We ran r²SCAN on ordered Hg₀.₂₅Zn₀.₇₅Se (#160) and found that its calculated density is 6.087 g cm⁻³, its nearest-neighbor distance averaged over all atoms is 2.474 Å, its lattice parameter along the a axis is 4.081 Å, its lattice parameter c is 40.43 Å and its mean bond length between the Se site and its 4 nearest neighbours is 2.512 Å. When Ba₃Sn₂S₇ (#139) is calculated with r²SCAN, the calculated density is 4.500 g cm⁻³, the nearest-neighbor distance averaged over all atoms is 2.690 Å, the lattice parameter along the a axis is 5.035 Å, the lattice parameter c is 25.44 Å and the mean bond length between the Sn site and its 6 nearest neighbours is 2.547 Å. As measured, Ba3Sn2S7 (monoclinic, P21/c) has a density of 4.12 g/cm³ (directly measured density). When Mg₄Co₃PtSb₄ (#215) is calculated with r²SCAN, the calculated density is 7.067 g cm⁻³, the nearest-neighbor distance averaged over all atoms is 2.595 Å, the lattice parameter along the a axis is 6.079 Å, the mean bond length at the Co site for 8-fold coordination is 2.613 Å and the mean bond length at the Pt site for 8-fold coordination is 2.698 Å. We ran r²SCAN on Hg₃S₂Te (#160) and found that its calculated density is 7.558 g cm⁻³, its nearest-neighbor distance averaged over all atoms is 2.608 Å, its lattice parameter along the a axis is 4.339 Å, its lattice parameter c is 32.08 Å and its mean bond length between the Hg site and its 4 nearest neighbours is 2.668 Å. We ran r²SCAN on SrNbP₂O₈ (#12) and found that its calculated density is 3.765 g cm⁻³, its nearest-neighbor distance averaged over all atoms is 1.655 Å, its lattice parameter along the a axis is 8.222 Å, its lattice parameter b is 5.319 Å, its lattice parameter c is 7.487 Å and its β angle of the conventional unit cell is 93.64 °. When Li₄AgCl₅ (#166) is calculated with r²SCAN, the calculated density is 2.934 g cm⁻³, the nearest-neighbor distance averaged over all atoms is 2.587 Å, the lattice parameter along the a axis is 3.660 Å, the lattice parameter c is 45.80 Å and the mean bond length between the Li site and its 6 nearest neighbours is 2.570 Å. When ScOF (#216) is calculated with r²SCAN, the calculated density is 4.103 g cm⁻³, the nearest-neighbor distance averaged over all atoms is 2.190 Å, the lattice parameter along the a axis is 5.058 Å and the mean bond length between the Sc site and its 8 nearest neighbours is 2.190 Å. When MgTi2Cu3 (P4/mmm) is calculated with r²SCAN, the calculated density is 5.865 g cm⁻³, the nearest-neighbor distance averaged over all atoms is 2.645 Å, the lattice parameter along the a axis is 3.058 Å, the lattice parameter c is 9.407 Å and the mean bond length between the Cu site and its 12 nearest neighbours is 2.795 Å. We ran r²SCAN on ZrTaWMo (Pm) and found that its calculated density is 13.00 g cm⁻³, its nearest-neighbor distance averaged over all atoms is 2.767 Å, its lattice parameter along the a axis is 2.911 Å, its lattice parameter b is 4.548 Å, its lattice parameter c is 5.426 Å and its β angle of the conventional unit cell is 101.0 °. We ran r²SCAN on ReOs (Pmma) and found that its calculated density is 21.80 g cm⁻³, its nearest-neighbor distance averaged over all atoms is 2.694 Å, its mean bond length at the Re site for 12-fold coordination is 2.725 Å and its mean bond length at the Os site for 12-fold coordination is 2.729 Å. We ran r²SCAN on Nb₂PbC (#194) and found that its calculated density is 10.16 g cm⁻³, its nearest-neighbor distance averaged over all atoms is 2.419 Å, its lattice parameter along the a axis is 3.307 Å, its lattice parameter c is 13.98 Å and its mean bond length between the Pb site and its 12 nearest neighbours is 3.183 Å. When HfSTe (#187) is calculated with rVV10, the calculated density is 7.096 g cm⁻³, the nearest-neighbor distance averaged over all atoms is 2.767 Å, the lattice parameter along the a axis is 3.703 Å, the lattice parameter c is 13.33 Å and the mean bond length between the Hf site and its 6 nearest neighbours is 2.767 Å. We ran GGA-PBEsol on ordered Mg₀.₅Zn₀.₅O (#115) and found that its calculated density is 4.263 g cm⁻³, its nearest-neighbor distance averaged over all atoms is 1.971 Å, its mean bond length at the Zn site for 4-fold coordination is 1.982 Å and its mean bond length at the Mg site for 4-fold coordination is 1.967 Å. We ran r²SCAN on Hg2AgAlTe4 (I-42m) and found that its calculated density is 6.572 g cm⁻³, its nearest-neighbor distance averaged over all atoms is 2.711 Å, its lattice parameter along the a axis is 6.470 Å, its lattice parameter c is 12.63 Å and its mean bond length between the Hg site and its 4 nearest neighbours is 2.845 Å. When PdIn₂ (#225) is calculated with r²SCAN, the calculated density is 8.538 g cm⁻³, the nearest-neighbor distance averaged over all atoms is 2.769 Å, the lattice parameter along the a axis is 6.394 Å and the mean bond length between the In site and its 4 nearest neighbours is 2.769 Å. We ran r²SCAN on In₂Al₄N₃As₃ (#156) and found that its calculated density is 4.659 g cm⁻³, its nearest-neighbor distance averaged over all atoms is 2.139 Å, its lattice parameter along the a axis is 3.701 Å, its lattice parameter c is 18.16 Å and its mean bond length between the As site and its 4 nearest neighbours is 2.397 Å. We ran HSE on SrH2PbO2BrCl (Cm) and found that its calculated density is 4.791 g cm⁻³, its nearest-neighbor distance averaged over all atoms is 1.780 Å, its lattice parameter along the a axis is 11.56 Å, its lattice parameter b is 4.039 Å, its lattice parameter c is 7.331 Å and its β angle of the conventional unit cell is 116.0 °. We ran HSE on Rb₂HgSe (#225) and found that its calculated density is 5.134 g cm⁻³, its nearest-neighbor distance averaged over all atoms is 3.617 Å, its lattice parameter along the a axis is 8.353 Å and its mean bond length between the Rb site and its 8 nearest neighbours is 3.617 Å. When MgAl₂ZrO₆ (#164) is calculated with r²SCAN, the calculated density is 4.177 g cm⁻³, the nearest-neighbor distance averaged over all atoms is 1.896 Å, the lattice parameter along the a axis is 3.286 Å, the lattice parameter c is 11.29 Å and the mean bond length between the Mg site and its 6 nearest neighbours is 2.169 Å. We ran r²SCAN on Ti₄Ga₃ (#191) and found that its calculated density is 6.104 g cm⁻³, its nearest-neighbor distance averaged over all atoms is 2.548 Å, its lattice parameter along the a axis is 5.092 Å, its lattice parameter c is 4.854 Å and its mean bond length between the Ga site and its 12 nearest neighbours is 2.747 Å. When LuO (#194) is calculated with r²SCAN, the calculated density is 12.20 g cm⁻³, the nearest-neighbor distance averaged over all atoms is 2.351 Å, the lattice parameter along the a axis is 3.296 Å, the lattice parameter c is 5.525 Å and the mean bond length between the Lu site and its 6 nearest neighbours is 2.351 Å. We ran r²SCAN on ZnBi2ZrO6 (R3) and found that its calculated density is 8.062 g cm⁻³, its nearest-neighbor distance averaged over all atoms is 2.076 Å, its lattice parameter along the a axis is 5.761 Å and its mean bond length between the Zr site and its 6 nearest neighbours is 2.115 Å. When Zr₆N₂O (#162) is calculated with r²SCAN, the calculated density is 6.692 g cm⁻³, the nearest-neighbor distance averaged over all atoms is 2.286 Å, the lattice parameter along the a axis is 5.695 Å, the lattice parameter c is 5.223 Å and the mean bond length between the Zr site and its 3 nearest neighbours is 2.293 Å. When Ru₃Rh (#25) is calculated with r²SCAN, the calculated density is 12.46 g cm⁻³, the nearest-neighbor distance averaged over all atoms is 2.643 Å, the lattice parameter along the a axis is 2.702 Å, the lattice parameter b is 4.275 Å, the lattice parameter c is 4.685 Å and the mean bond length between the Rh site and its 12 nearest neighbours is 2.676 Å.